| Compound | System | Method | Remark | Result |
|---|---|---|---|---|
| an O vacancy with added N near the interface of amorphous SiO2 on amorphous InGaZnO4 | 0.8 Å into the amorphous InGaZnO4 from interface 1 | r2SCAN | one site in one model; a lower structure may be missing; includes a wider rearrangement of the stack; not checked against measurements | E_b(N) at constant q = +2 (vs. free N atom, E_b > 0 means bound) 2.68 eV |
| oxygen-vacancy–nitrogen complex near the interface of an amorphous Al2O3 film on amorphous InGaZnO4 | depth in a-InGaZnO4 = 2.5 Å, relative to interface 2 | r2SCAN | one site in one model; not checked against measurements | E_b(N) at constant q = 0 (vs. free N atom, E_b > 0 means bound) 4.07 eV |